First-principles data

Q: What does PBEsol give for SrHg₂In₂ [I4/mmm, tetragonal] (same cell size and shape as SrHg₂Al₂) (remark: without LO-TO splitting)?
A: The highest-frequency Γ mode without LO–TO splitting is 178 cm⁻¹.

Q: What does r²SCAN give for ZrTaRu₂ [Fm3̄m, cubic]?
A: The ΔE_f is -0.5 eV atom⁻¹.

Q: What does PET-MAD-S 1.6 (machine-learned potential) give for Sc2GeTe [R-3m]?
A: The wavenumber of the lowest-lying optical phonon at the Brillouin zone centre (negative if imaginary) is 111.2 cm⁻¹.

Task: estimate the TPSS result for MnCrB₂ [Amm2, orthorhombic] (same cell size and shape as WCrB₂).
Answer: magnetic moment 0.7 μB/atom

Task: estimate the PBEsol result for Ag₂In [Cmcm, orthorhombic] (ε_biax = +1.5% in the (001) plane).
Answer: DOS near E_F (about ±0.2 eV) 0.266 states/eV per atom and avg. in-plane stress (+ = tension) 1.897 GPa

Task: estimate the PET-OMAD-S (machine-learned potential) result for Pd₂AgZn [Fm3̄m, cubic] (pressure: 8 GPa).
Answer: volume 14 Å³ per atom

Task: estimate the PBEsol result for half-Heusler ZrPtSn (uniaxially strained by -3% along [001]).
Answer: E_strained − E_unstrained 10.29 meV atom⁻¹ and stress along the uniaxial loading direction (positive for tension) -5.132 GPa

Q: What does WC give for CsCaAs [P4/nmm] (remark: doubtful)?
A: The hole effective mass (harmonic mean over directions) is 1.053 m0.